Computed values

Calculations on In2Ga2PSb3 [Cm] (at 6 GPa) with r2SCAN yield a frequency of the lowest Γ-point optical mode (negative values denote imaginary frequencies) of 30.94 1/cm. Calculations on PdPt<sub>5</sub>Ag<sub>2</sub> [Immm, No. 71] with r2SCAN yield a frequency of the lowest Γ-point optical mode (negative values denote imaginary frequencies) of 76.36 1/cm. Calculations on L12 Ni<sub>3</sub>Fe (-2% [110] uniaxial strain) with SevenNet-0 (machine-learned potential) yield a frequency of the lowest Γ-point optical mode (negative values denote imaginary frequencies) of 189.2 1/cm. Calculations on Cu<sub>2</sub>PtNiAl<sub>2</sub> [P4mm, No. 99] with PET-OMat-S (machine-learned potential) yield a frequency of the lowest Γ-point optical mode (negative values denote imaginary frequencies) of 98.48 1/cm. Calculations on Ni<sub>5</sub>Au [P4/mmm, No. 123] with r2SCAN yield a frequency of the lowest Γ-point optical mode (negative values denote imaginary frequencies) of 74.40 1/cm. Calculations on ordered Mg<sub>0.5</sub>Hg<sub>0.5</sub>Te [Pmn2<sub>1</sub>, No. 31] (at p = 3 GPa) with PBEsol yield a frequency of the lowest Γ-point optical mode (negative values denote imaginary frequencies) of 11.37 1/cm. With PBEsol, we obtain for Sr<sub>3</sub>YAl<sub>8</sub> [P3m1, No. 156] a frequency of the lowest Γ-point optical mode (negative values denote imaginary frequencies) of 96.59 1/cm, a phonon-induced electrical resistivity parallel to the basal plane at 300 K of 32.42 μΩ cm, a phonon contribution to the c-axis resistivity at 300 K of 30.75 μΩ cm, a λ<sub>ep</sub> of 0.418 and an electronic mean free path at T = 300 K of 5.788 nm. Calculations on MgZn<sub>2</sub>Al<sub>2</sub>O<sub>6</sub> [R3m, No. 160] with r2SCAN yield a frequency of the lowest Γ-point optical mode (negative values denote imaginary frequencies) of 72.67 1/cm, an average high-frequency dielectric constant of 3.340, a direction-averaged n(0) of 1.827 and a linear birefringence (e-ray index minus o-ray index) of 0.009. Calculations on L12 TaCo<sub>3</sub> (biaxial ε<sub>∥</sub> = +2.4%, (111) plane) with LDA yield a frequency of the lowest Γ-point optical mode (negative values denote imaginary frequencies) of 159.4 1/cm. Calculations on Bi<sub>2</sub>VSbO<sub>8</sub> [I-4, No. 82] (at p = 10 GPa) with PBEsol yield a frequency of the lowest Γ-point optical mode (negative values denote imaginary frequencies) of 50.80 1/cm, an average high-frequency dielectric constant of 6.894, a direction-averaged n(0) of 2.626 and a linear birefringence (e-ray index minus o-ray index) of -0.100. With r2SCAN, we obtain for ordered AgGe<sub>2</sub>Sb<sub>2.5</sub>As<sub>0.5</sub> [Cm, No. 8] a frequency of the lowest Γ-point optical mode (negative values denote imaginary frequencies) of 36.63 1/cm. With MACE-MPA-0 (machine-learned potential), we obtain for WAl5 [R32] a frequency of the lowest Γ-point optical mode (negative values denote imaginary frequencies) of 153.3 1/cm.